Within r2SCAN+rVV10, the reaction SiH2Cl2(g) → SiHCl2* + H* (dissociative adsorption) at two bonded surface atoms (bare Ge and bare Ge) on otherwise H-covered Ge(110) (1.36 nm² cell) (remark: not checked against measurements) is found to have a ΔE_ads before reaction (negative if bound) of -0.38 eV and a reaction energy from separated reactants to product of -1.74 eV.

Within HSE06-D3(BJ)//r2SCAN+rVV10, the reaction O-H* + ZrCp(NMe2)3 → O-Zr(C5H5)(NMe2)2* + HNMe2 (first ligand exchange) on α-cristobalite SiO2(101) with 4.9 single silanols per nm² (1.63 nm² cell) (remark: not checked against measurements) is found to have a ΔE_ads before reaction (negative if bound) of -1.18 eV, a reaction energy after desorption of the gaseous product, relative to the separated reactants of -1.68 eV, a reaction energy at the most stable site found, from separated reactants to separated products of -1.93 eV, an energy of the adsorbed products relative to the separated reactants, before desorption of -1.43 eV and a product desorption energy of -0.25 eV.

The reaction SiHCl3(g) → SiCl3* + H* (dissociative adsorption; SiCl3 goes to the Si atom and H to the Ge atom) at the two atoms of one dimer (bare Si and bare Ge) on H-terminated Si(001)-(2×1) except at the reaction site (2.36 nm² simulation cell) was studied in RPBE//r2SCAN+rVV10 (remark: not checked against measurements), where its ΔE_ads before reaction (negative if bound) equals 0.15 eV and its reaction energy from separated reactants to product equals -1.13 eV.

Within RPBE//r2SCAN+rVV10, the reaction GeCl2(g) → GeCl2* (addition to dangling bonds; the Ge atom bridges the two sites) at two neighbouring atoms of a step's edge (bare Si and bare Si) on stepped Si(001)-(2×1) with nonrebonded SB steps, H-terminated except at the reaction site (4.73 nm² simulation cell) (remark: not checked against measurements; its electronic state is in doubt; one of the step's bonds has already formed) is found to have a ΔE_ads before reaction (negative if bound) of -0.41 eV.